gas-phase dissociative ionization e⁻ + In(OMe)3 → In(OMe)2 + OCH3⁺ (rearranged) + 2 e⁻ by PBE0-D3(BJ)//ωB97X-D3(BJ) (remark: not checked against measurements) -> reaction threshold energy from thermochemistry at 0 K 9.93 eV
ionizing collision of an electron with a free BF(OH)₂ molecule producing B(OH)₂ + F⁺ + 2e by CCSD(T)//ωB97X-D3(BJ) (remark: not checked against measurements) -> reaction threshold energy from thermochemistry at 0 K 24.56 eV